First-principles data

| formula | symmetry | functional | remark | mixing energy relative to NbNi2 and VNi2 in the I4/mmm structure [meV/atom] |
|---|---|---|---|---|
| NbVNi4 | Cmmm | rVV10 | doubtful: it includes the strain energy of another functional's geometry | 18.94 |